r2SCAN run on TiRuO4 (space group I41/a, no. 88) finished: mass density = 5.60 g/cm³, E_coh per atom = 5.94 eV/atom
r2SCAN run on WReCo4B2 (space group Amm2, no. 38) finished: mean atomic volume = 10.0 Å³ per atom
r2SCAN+U run on VO(OH) (space group Pnma) finished: stabilisation energy of spiral magnetic order with respect to the lowest-energy collinear order = 0.0 meV per magnetic atom, turn angle per unit length of the magnetic spiral = 0 ° per nm, canting angle from collinear alignment of the spin spiral's closest spins that rotate relative to each other = 0.00 deg, proportion of the spin-twist energy penalty cancelled by competing interactions = 65 %
r2SCAN run on SrIn2ZrN4 (space group R3m, no. 160) finished: computed E_gap = 0.86 eV